First-principles data

compound; space group; case; functional; result
AgGeSiP3; Cm; cobalt at an interstitial site; the study of a defect (r2SCAN, against HSE06's band edges); "energy of formation of the defect with the Fermi energy at the gap centre, in the growth limit that favours it 2.95 eV; interstitial formation energy at mid-gap (elemental reference) 1.09 eV"
alpha-GaN; -; cobalt at an interstitial site; the study of a defect (r2SCAN, against HSE06's band edges); "energy of formation of the defect with the Fermi energy at the gap centre, in the growth limit that favours it 4.37 eV; interstitial formation energy at mid-gap (elemental reference) 4.27 eV"
ZnHfN2; P3m1; sulfur at an interstitial site; the study of a defect (r2SCAN, against HSE06's band edges); "energy of formation of the defect with the Fermi energy at the gap centre, in the growth limit that favours it 5.11 eV; interstitial formation energy at mid-gap (elemental reference) 3.15 eV"
ordered Mg0.75Cd0.25Se; P-43m; substitutional arsenic on the selenium site; the study of a defect (r2SCAN+rVV10, against HSE06's band edges); energy of formation of the defect with the Fermi energy at the gap centre, in the growth limit that favours it 1.54 eV
Cu2HgSnTeS3; Cm; cobalt at an interstitial site; the study of a defect (r2SCAN, against HSE06's band edges); "energy of formation of the defect with the Fermi energy at the gap centre, in the growth limit that favours it 1.49 eV; interstitial formation energy at mid-gap (elemental reference) 1.25 eV"
CdZn4Te4Se; Imm2; substitutional hafnium on the cadmium site; the study of a defect (r2SCAN+rVV10, against HSE06's band edges); "energy of formation of the defect with the Fermi energy at the gap centre, in the growth limit that favours it 2.23 eV; ΔHf of the defect at EF = E_VBM + Eg/2 on its energetically preferred site, in its most favorable growth limit 2.23 eV"
ordered In0.5Al0.5N; Pna21; substitutional beryllium on the indium site; the study of a defect (r2SCAN, against HSE06's band edges, with one trapped carrier's self-interaction removed); "energy of formation of the defect with the Fermi energy at the gap centre, in the growth limit that favours it 2.52 eV; ΔHf of the defect at EF = E_VBM + Eg/2 on its energetically preferred site, in its most favorable growth limit 2.52 eV"
GeAs4Se7; P-3m1; substitutional titanium on the germanium site; the study of a defect (r2SCAN+rVV10, against HSE06's band edges); energy of formation of the defect with the Fermi energy at the gap centre, in the growth limit that favours it 0.12 eV
Ag2CdSnTe3S; Cm; silver self-interstitial; the study of a defect (r2SCAN+rVV10, against HSE06's band edges); "energy of formation of the defect with the Fermi energy at the gap centre, in the growth limit that favours it 0.66 eV; interstitial formation energy at mid-gap (elemental reference) 0.54 eV"
Y2HfO5; Cmcm; beryllium at an interstitial site; the study of a defect (r2SCAN, against HSE06's band edges); "energy of formation of the defect with the Fermi energy at the gap centre, in the growth limit that favours it -1.60 eV; interstitial formation energy at mid-gap (elemental reference) -1.85 eV"
Ta9VO25; I-4; substitutional molybdenum on the tantalum site; the study of a defect (r2SCAN, against HSE06's band edges); energy of formation of the defect with the Fermi energy at the gap centre, in the growth limit that favours it -0.55 eV
Ag2Ga2Se3S; C2; substitutional palladium on the gallium site; the study of a defect (r2SCAN, against HSE06's band edges); energy of formation of the defect with the Fermi energy at the gap centre, in the growth limit that favours it 1.57 eV